Crystal & Case & Functional & Remark & Relative Gibbs energy of TS4 (Si-O bond breaking, 25 °C, separated reactants set to zero) [kJ mol⁻¹] \\
\hline
breaking of the Si–O bond in the SiO$_{2}$ model compound Si(OH)F$_{2}$-OSi(OH)$_{3}$ by the HO$_{2}$⁻ ion (its O–O bond remaining unbroken) under aqueous conditions & 3 further explicit waters, etchant at 1 mol/L, associative path & r2SCAN-D4/SMD//B3LYP-D4 & this method missed its lab check; in ωB97M-V/SMD it lies below a neighboring minimum, so is no barrier from that side & -3.1 \\